First-principles data

## Ag, (110) face, slab thickness = 5.7 Å
LDA results
avg. NN distance rNN: 2.748 Å
slab thickness d between the centres of the outermost atoms: 4.025 Å
minimum atomic pair distance r_min: 2.748 Å

## B19′ TiNi, (010) face, slab thickness = 11.9 Å
PBEsol results
avg. NN distance rNN: 2.450 Å
slab thickness d between the centres of the outermost atoms: 9.792 Å
minimum atomic pair distance r_min: 2.421 Å

## AgNaClBr [R3m], (11-20) face, slab thickness = 8.1 Å
PBEsol results
avg. NN distance rNN: 2.638 Å
slab thickness d between the centres of the outermost atoms: 6.820 Å
minimum atomic pair distance r_min: 2.535 Å

## rocksalt ScS [Fm-3m], (110) face, slab thickness = 7.3 Å
PBEsol results
avg. NN distance rNN: 2.510 Å
slab thickness d between the centres of the outermost atoms: 5.667 Å
minimum atomic pair distance r_min: 2.434 Å